crystal	symmetry	functional	remark	magnetic moment [μB/atom]
monoclinic RbHS (rubidium hydrosulfide)	P2₁/m	r2SCAN+rVV10	-	0.0
Cs2SrSnBr6	I4/m	r2SCAN+rVV10	-	0.0
monoclinic TlCsSb₂O₄	C2	r2SCAN+rVV10	-	0.0
orthorhombic ZrLiCsSe₃	Cmcm	r²SCAN	-	0.0
cubic OsTcTh₂	Fm-3m	r²SCAN	-	0.0
NaCa2Sb	R-3m	HSE06	-	0.0
monoclinic MgGeP₂O₈	C2/m	r²SCAN	-	0.0
tetragonal HfGeS	P4/nmm	r2SCAN+rVV10	-	0.0
TiMoH3	Cmme	r²SCAN	the magnetic order is undecided	0.0
LiHg2GaSe4	I-4	r2SCAN+rVV10	-	0.0
AuAlS2	R-3m	vdW-DF-cx	-	0.0
GeBrCl4	P-3	r2SCAN+rVV10	-	0.0